{"compound": "monoclinic vanadium ditelluride (VTe2)", "space_group": "C2/m", "method": "r²SCAN+rVV10", "Fermi-level DOS projected onto V 3d orbitals (per eV per V atom)": 0.84, "Fermi-level DOS projected onto Te 5s orbitals (per eV per Te atom)": 0.008, "Fermi-level DOS projected onto Te 5p orbitals (per eV per Te atom)": 0.27}
{"compound": "tetragonal NbZrO4", "space_group": "I4_1md", "method": "DFT-r2SCAN", "Fermi-level DOS projected onto Zr 4d orbitals (per eV per Zr atom)": 0.15, "Fermi-level DOS projected onto Nb 4d orbitals (per eV per Nb atom)": 1.54, "Fermi-level DOS projected onto O 2p orbitals (per eV per O atom)": 0.083}
{"compound": "Ba2IrPtGe", "space_group": "P4/nmm", "method": "DFT-r2SCAN", "Fermi-level DOS projected onto Ba 5d orbitals (per eV per Ba atom)": 0.39, "Fermi-level DOS projected onto Ir 5d orbitals (per eV per Ir atom)": 0.19, "Fermi-level DOS projected onto Pt 5d orbitals (per eV per Pt atom)": 0.040, "Fermi-level DOS projected onto Ge 4s orbitals (per eV per Ge atom)": 0.010, "Fermi-level DOS projected onto Ge 4p orbitals (per eV per Ge atom)": 0.16}
{"compound": "CaLa3Pt3", "space_group": "R-3", "method": "DFT-r2SCAN", "Fermi-level DOS projected onto Ca 3d orbitals (per eV per Ca atom)": 0.37, "Fermi-level DOS projected onto La 5d orbitals (per eV per La atom)": 0.95, "Fermi-level DOS projected onto La 4f orbitals (per eV per La atom)": 0.087, "Fermi-level DOS projected onto Pt 5d orbitals (per eV per Pt atom)": 0.092}
{"compound": "monoclinic ZnAuCa2", "space_group": "P2_1/m", "method": "DFT-r2SCAN", "Fermi-level DOS projected onto Ca 3d orbitals (per eV per Ca atom)": 0.61, "Fermi-level DOS projected onto Au 5d orbitals (per eV per Au atom)": 0.048, "Fermi-level DOS projected onto Zn 3d orbitals (per eV per Zn atom)": 0.005}
{"compound": "Sc2OsPt", "space_group": "Fm-3m", "method": "DFT-r2SCAN", "Fermi-level DOS projected onto Sc 3d orbitals (per eV per Sc atom)": 0.11, "Fermi-level DOS projected onto Os 5d orbitals (per eV per Os atom)": 0.23, "Fermi-level DOS projected onto Pt 5d orbitals (per eV per Pt atom)": 0.20}
{"compound": "orthorhombic AlZn2CaSi", "space_group": "Imm2", "method": "DFT-r2SCAN", "Fermi-level DOS projected onto Ca 3d orbitals (per eV per Ca atom)": 0.29, "Fermi-level DOS projected onto Zn 3d orbitals (per eV per Zn atom)": 0.007, "Fermi-level DOS projected onto Al 3p orbitals (per eV per Al atom)": 0.22, "Fermi-level DOS projected onto Si 3p orbitals (per eV per Si atom)": 0.13}
{"compound": "monoclinic Cu2CeK3Cl9", "space_group": "C2/m", "method": "r²SCAN+rVV10", "Fermi-level DOS projected onto Ce 5d orbitals (per eV per Ce atom)": 0.016, "Fermi-level DOS projected onto Ce 4f orbitals (per eV per Ce atom)": 4.92, "Fermi-level DOS projected onto Cu 3d orbitals (per eV per Cu atom)": 0.62, "Fermi-level DOS projected onto Cl 3p orbitals (per eV per Cl atom)": 0.057}
{"compound": "orthorhombic V2TaTi2B6", "space_group": "Cmmm", "method": "DFT-r2SCAN", "Fermi-level DOS projected onto Ti 3d orbitals (per eV per Ti atom)": 0.40, "Fermi-level DOS projected onto Ta 5d orbitals (per eV per Ta atom)": 0.20, "Fermi-level DOS projected onto V 3d orbitals (per eV per V atom)": 0.64, "Fermi-level DOS projected onto B 2p orbitals (per eV per B atom)": 0.038}
{"compound": "Au7Sb3", "space_group": "Immm", "method": "DFT-r2SCAN", "Fermi-level DOS projected onto Au 5d orbitals (per eV per Au atom)": 0.12, "Fermi-level DOS projected onto Sb 5s orbitals (per eV per Sb atom)": 0.041, "Fermi-level DOS projected onto Sb 5p orbitals (per eV per Sb atom)": 0.59}
{"compound": "monoclinic PdBa4P", "space_group": "C2/m", "method": "r²SCAN+rVV10", "Fermi-level DOS projected onto Ba 5d orbitals (per eV per Ba atom)": 0.53, "Fermi-level DOS projected onto Pd 4d orbitals (per eV per Pd atom)": 0.027, "Fermi-level DOS projected onto P 3p orbitals (per eV per P atom)": 0.18}
{"compound": "hexagonal Al3MnLa3Ge2", "space_group": "P-62m", "method": "DFT-r2SCAN", "Fermi-level DOS projected onto La 5d orbitals (per eV per La atom)": 0.57, "Fermi-level DOS projected onto La 4f orbitals (per eV per La atom)": 0.059, "Fermi-level DOS projected onto Mn 3d orbitals (per eV per Mn atom)": 0.73, "Fermi-level DOS projected onto Al 3p orbitals (per eV per Al atom)": 0.18, "Fermi-level DOS projected onto Ge 4s orbitals (per eV per Ge atom)": 0.015, "Fermi-level DOS projected onto Ge 4p orbitals (per eV per Ge atom)": 0.17}
{"compound": "monoclinic NbTa2Te6", "space_group": "C2/m", "method": "r²SCAN+rVV10", "Fermi-level DOS projected onto Ta 5d orbitals (per eV per Ta atom)": 0.59, "Fermi-level DOS projected onto Nb 4d orbitals (per eV per Nb atom)": 0.94, "Fermi-level DOS projected onto Te 5s orbitals (per eV per Te atom)": 0.007, "Fermi-level DOS projected onto Te 5p orbitals (per eV per Te atom)": 0.22}
{"compound": "tetragonal AlZnCo2", "space_group": "P4/mmm", "method": "DFT-r2SCAN", "Fermi-level DOS projected onto Co 3d orbitals (per eV per Co atom)": 0.68, "Fermi-level DOS projected onto Zn 3d orbitals (per eV per Zn atom)": 0.025, "Fermi-level DOS projected onto Al 3p orbitals (per eV per Al atom)": 0.14}
{"compound": "tetragonal ordered W0.2Mo0.8", "space_group": "I4/m", "method": "DFT-r2SCAN", "Fermi-level DOS projected onto W 5d orbitals (per eV per W atom)": 0.38, "Fermi-level DOS projected onto Mo 4d orbitals (per eV per Mo atom)": 0.47}
{"compound": "orthorhombic NbTi5", "space_group": "Amm2", "method": "DFT-r2SCAN", "Fermi-level DOS projected onto Ti 3d orbitals (per eV per Ti atom)": 0.95, "Fermi-level DOS projected onto Nb 4d orbitals (per eV per Nb atom)": 0.73}